{"compound": "ScPtGe", "space_group": "Pnma", "method": "PBEsol + spin-orbit coupling", "Fermi-surface rms of the electron group velocity [×10⁶ m/s]": 0.47, "ω_log [meV]": 13, "coupling-weighted RMS phonon energy [meV]": 16, "λ⟨(ħω)²⟩ [meV²]": 110, "energy below which phonons contribute 50% of the EPC constant λ [meV]": 13, "maximum phonon energy [meV]": 34}
{"compound": "CaMg₂Zn₉", "space_group": "R3̄m", "method": "r²SCAN", "Fermi-surface rms of the electron group velocity [×10⁶ m/s]": 0.79, "ω_log [meV]": 15, "coupling-weighted RMS phonon energy [meV]": 18, "λ⟨(ħω)²⟩ [meV²]": 110, "energy below which phonons contribute 50% of the EPC constant λ [meV]": 15, "maximum phonon energy [meV]": 33}
{"compound": "Pt2Mo-type VNi₂", "space_group": "Immm", "method": "r²SCAN", "Fermi-surface rms of the electron group velocity [×10⁶ m/s]": 0.39, "ω_log [meV]": 23, "coupling-weighted RMS phonon energy [meV]": 26, "λ⟨(ħω)²⟩ [meV²]": 250, "energy below which phonons contribute 50% of the EPC constant λ [meV]": 25, "maximum phonon energy [meV]": 44}
{"compound": "Y3Mg3Pt2Cu", "space_group": "P-62m", "method": "r²SCAN", "Fermi-surface rms of the electron group velocity [×10⁶ m/s]": 0.41, "ω_log [meV]": 12, "coupling-weighted RMS phonon energy [meV]": 15, "λ⟨(ħω)²⟩ [meV²]": 96, "energy below which phonons contribute 50% of the EPC constant λ [meV]": 12, "maximum phonon energy [meV]": 35}
{"compound": "Mg₂ZrN₂", "space_group": "P3̄m1", "method": "r²SCAN", "Fermi-surface rms of the electron group velocity [×10⁶ m/s]": 0.60, "ω_log [meV]": 38, "coupling-weighted RMS phonon energy [meV]": 46, "λ⟨(ħω)²⟩ [meV²]": 690, "energy below which phonons contribute 50% of the EPC constant λ [meV]": 44, "maximum phonon energy [meV]": 74}
{"compound": "Ca2Ni6P5", "space_group": "I4/mmm", "method": "r²SCAN", "Fermi-surface rms of the electron group velocity [×10⁶ m/s]": 0.40, "ω_log [meV]": 21, "coupling-weighted RMS phonon energy [meV]": 26, "λ⟨(ħω)²⟩ [meV²]": 230, "energy below which phonons contribute 50% of the EPC constant λ [meV]": 19, "maximum phonon energy [meV]": 46}
{"compound": "Y₃Mg₃IrCuAl", "space_group": "P6̄", "method": "PBEsol + spin-orbit coupling", "Fermi-surface rms of the electron group velocity [×10⁶ m/s]": 0.30, "ω_log [meV]": 12, "coupling-weighted RMS phonon energy [meV]": 17, "λ⟨(ħω)²⟩ [meV²]": 120, "energy below which phonons contribute 50% of the EPC constant λ [meV]": 13, "maximum phonon energy [meV]": 35}
{"compound": "LaPtIn", "space_group": "P6̄2m", "method": "PBEsol + spin-orbit coupling", "Fermi-surface rms of the electron group velocity [×10⁶ m/s]": 0.34, "ω_log [meV]": 10, "coupling-weighted RMS phonon energy [meV]": 12, "λ⟨(ħω)²⟩ [meV²]": 60, "energy below which phonons contribute 50% of the EPC constant λ [meV]": 10, "maximum phonon energy [meV]": 21}
{"compound": "A15 V₃Sb", "method": "PBEsol + spin-orbit coupling", "Fermi-surface rms of the electron group velocity [×10⁶ m/s]": 0.22, "ω_log [meV]": 23, "coupling-weighted RMS phonon energy [meV]": 27, "λ⟨(ħω)²⟩ [meV²]": 260, "energy below which phonons contribute 50% of the EPC constant λ [meV]": 29, "maximum phonon energy [meV]": 35}
{"compound": "CaIrGe₃", "space_group": "I4mm", "method": "PBEsol + spin-orbit coupling", "Fermi-surface rms of the electron group velocity [×10⁶ m/s]": 0.59, "ω_log [meV]": 13, "coupling-weighted RMS phonon energy [meV]": 16, "λ⟨(ħω)²⟩ [meV²]": 120, "energy below which phonons contribute 50% of the EPC constant λ [meV]": 13, "maximum phonon energy [meV]": 34}
{"compound": "Zr6AuIn", "space_group": "Pm-3", "method": "PBEsol + spin-orbit coupling", "Fermi-surface rms of the electron group velocity [×10⁶ m/s]": 0.32, "ω_log [meV]": 15, "coupling-weighted RMS phonon energy [meV]": 17, "λ⟨(ħω)²⟩ [meV²]": 120, "energy below which phonons contribute 50% of the EPC constant λ [meV]": 16, "maximum phonon energy [meV]": 31}
{"compound": "Sc₄Se₃S₂", "space_group": "C2/m", "method": "r²SCAN", "Fermi-surface rms of the electron group velocity [×10⁶ m/s]": 0.45, "ω_log [meV]": 19, "coupling-weighted RMS phonon energy [meV]": 22, "λ⟨(ħω)²⟩ [meV²]": 190, "energy below which phonons contribute 50% of the EPC constant λ [meV]": 19, "maximum phonon energy [meV]": 42}
{"compound": "CaBi₂", "space_group": "Cmcm", "method": "PBEsol + spin-orbit coupling", "Fermi-surface rms of the electron group velocity [×10⁶ m/s]": 0.56, "ω_log [meV]": 7.3, "coupling-weighted RMS phonon energy [meV]": 9.3, "λ⟨(ħω)²⟩ [meV²]": 47, "energy below which phonons contribute 50% of the EPC constant λ [meV]": 7.5, "maximum phonon energy [meV]": 21}
{"compound": "WMo₃", "space_group": "Fm3̄m", "method": "PBEsol + spin-orbit coupling", "Fermi-surface rms of the electron group velocity [×10⁶ m/s]": 0.75, "ω_log [meV]": 22, "coupling-weighted RMS phonon energy [meV]": 24, "λ⟨(ħω)²⟩ [meV²]": 210, "energy below which phonons contribute 50% of the EPC constant λ [meV]": 23, "maximum phonon energy [meV]": 33}
{"compound": "Pt₇Cu", "space_group": "Fm3̄m", "method": "PBEsol + spin-orbit coupling", "Fermi-surface rms of the electron group velocity [×10⁶ m/s]": 0.42, "ω_log [meV]": 13, "coupling-weighted RMS phonon energy [meV]": 14, "λ⟨(ħω)²⟩ [meV²]": 79, "energy below which phonons contribute 50% of the EPC constant λ [meV]": 13, "maximum phonon energy [meV]": 26}
{"compound": "Y₆ScSe₈", "space_group": "Fm3̄m", "method": "r²SCAN", "Fermi-surface rms of the electron group velocity [×10⁶ m/s]": 0.66, "ω_log [meV]": 14, "coupling-weighted RMS phonon energy [meV]": 16, "λ⟨(ħω)²⟩ [meV²]": 100, "energy below which phonons contribute 50% of the EPC constant λ [meV]": 13, "maximum phonon energy [meV]": 27}